Calculated properties

LDA gives Zr3TiN4(100) surface [#139] (9.0 Å slab) an E_vac − EF of 2.67 eV.
HSE06 predicts that RuIr3Si2 [#26] has an enthalpy of formation of -0.64 eV per atom.
HSE06 gives iron substituting for cobalt in ScCoTiSi2 [#12] (on 1 of 6 sublattice sites) a density of states N(E) averaged over approximately EF ± 0.4 eV of 0.324 states/eV per atom.
r²SCAN+rVV10 predicts that SnPb2O4 [#1] has a harmonic average of the effective mass of holes over crystal directions of 1.370 m₀ and an alloy formation enthalpy from the P21/c parent compounds Sn3O4 and Pb3O4 of -58.35 meV atom⁻¹.
LDA gives a 2D form of SiSe (silicon monoselenide) [#36] (layer count 1) an average electron effective mass of 0.61 m₀.
HSE06 predicts that Si substituting for P in Rb2Mg3GeP4 [C222] (1 in 16) has a ΔE_sub of 2.47 eV.
rVV10 gives tistarite (titanium sesquioxide) (remark: doubtful: it includes the strain energy of another functional's geometry) an enthalpy of formation of -3.09 eV per atom. As measured, it has a formation enthalpy of -1520.9 kJ/mol (β, 298 K).
r²SCAN+rVV10 gives chlorine substituting for sulfur (1-fold site) in PbN2S2 [#19] (on 1 of 16 sublattice sites) a cell length a of 4.172 Å, a lattice parameter b of 7.591 Å, a lattice parameter c of 12.38 Å, a d_avg (doped site to nearest atom) of 1.744 Å and a relative variation of the volume per atom of 0.288 %.
optB88-vdW predicts that the (100) surface of MgHfZn [P4/nmm] (4.8 Å film) (remark: doubtful: it includes the strain energy of another functional's geometry) has an E_surf of 1.39 J m⁻².
HSE12s gives CoRh4 [#87] a net magnetic moment μ of 1.21 Bohr magnetons per atom.
r2SCAN predicts that C substituting for N in SrCa2ZnN [Pmmm] (1 in 6) has a density of states N(E) averaged over approximately EF ± 0.4 eV of 0.698 states/eV per atom.
vdW-DF3-opt1 gives In3Te2 [#166] (remark: doubtful: it includes the strain energy of another functional's geometry) an enthalpy of formation of -0.26 eV per atom.
HSE06 gives niobium substituting for molybdenum in CaMoO4 (calcium molybdate) [#141] (on 1 of 6 sublattice sites) a cell length a of 7.393 Å, a lattice parameter c of 6.656 Å, an average distance from the dopant site to its 4 nearest neighbors of 1.835 Å and a relative variation of the volume per atom of 0.996 %.
r2SCAN predicts that the (100) surface of Au2Ag2SnBi [I4mm] (4.1 Å film) (remark: doubtful) has a density of states N(E) averaged over approximately EF ± 0.2 eV of 0.389 states/eV per atom.
r2SCAN predicts that the (111) surface of YbPb3 [Pm-3m] (11.1 Å film) has an E_surf of 0.47 J m⁻².
TM predicts that a 2D form of SnZnSSe (remark: doubtful) has an electron affinity of 3.90 eV.
PBEsol predicts that Ga substituting for Cu in ilmenite-type CuVO3 [R-3] (1 in 8) has a net spin magnetization integrated over the cell of 2 Bohr magnetons and a largest local magnetic moment (spin contribution) of 0.381 Bohr magnetons.
PBEsol gives Cs3Rb3Bi2(11-20) surface [#156] (6.4 Å slab) an E_surf of 0.13 J m⁻².
LDA gives Ta2Rh3(010) surface [#43] (13.1 Å slab) an E_vac − EF of 4.42 eV.
PBEsol gives Mn2SiGe3 [Amm2] (remark: not the ground state) an enthalpy of formation of -0.09 eV per atom.
SCAN+rVV10 predicts that Mo2CoNi [#139] has a density of states N(E) averaged over approximately EF ± 0.2 eV of 0.657 states/eV per atom, a mean magnitude of the group velocity on the Fermi surface of 5.272 10⁵ m/s, a spin polarization near EF of 29.66 % and a largest local magnetic moment (spin contribution) of 1.389 Bohr magnetons.
r2SCAN gives Rb2GeBr2I2 [I4/mmm] an enthalpy of formation of -1.40 eV per atom.
HSEsol predicts that BaPd6Ge4 [#187] has a density of states N(E) averaged over approximately EF ± 0.4 eV of 0.349 states/eV per atom.
MACE-MPA-0 (machine-learned potential) predicts that MgAl2HfO6 [#146] has an average volume per atom of 10.0 A^3/atom.
GW (G0W0@PBE) predicts that potassium substituting for cesium in CsSrF3 (cesium strontium fluoride) [#167] (on 1 of 6 sublattice sites) has a calculated maximum gap around the Fermi energy of 9.511 eV and a calculated energy separation between the highest filled and lowest empty states of 9.511 eV.
optB88-vdW gives a neutral calcium-on-rubidium antisite in RbCaCl3 (rubidium calcium chloride) [#161] (simulation box of 40 atoms) a net spin magnetization integrated over the cell of 0.999 Bohr magnetons and a largest local magnetic moment (spin contribution) of 0.211 Bohr magnetons.
HSE03 gives Fe substituting for Pt in L12 TiPt3 [Pm-3m] (1 in 24) a density of states N(E) averaged over approximately EF ± 0.4 eV of 0.368 states/eV per atom, a spin polarization near EF of -50.54 % and a largest local magnetic moment (spin contribution) of 3.088 Bohr magnetons.
r2SCAN gives RhPSe [#198] an enthalpy of formation of -0.74 eV per atom.
HSE06 gives BaSrMgIn(110) surface [#216] (11.7 Å slab) an E_vac − EF of 2.29 eV.
PET-OMAD-S (machine-learned potential) predicts that PdPtGe [#129] has an average volume per atom of 15.5 A^3/atom.
MS0 gives Cd6S4TeSe [C2] (remark: doubtful: it includes the strain energy of another functional's geometry) an enthalpy of formation of -0.44 eV per atom.
PBEsol predicts that Cr2Fe(010) surface [#69] (9.7 Å slab) has a density of states N(E) averaged over approximately EF ± 0.2 eV of 1.006 states/eV per atom, a spin polarization near EF of 0.74 % and a largest local magnetic moment (spin contribution) of 2.170 Bohr magnetons.